| compound | space group | method | Bader partial charge averaged over Sr sites [e] | Bader partial charge averaged over Pd sites [e] | Bader partial charge averaged over Sn sites [e] |
|---|---|---|---|---|---|
| PdSnSr4 | C2/c, #15 | r²SCAN | 1.17 | -2.12 | -2.54 |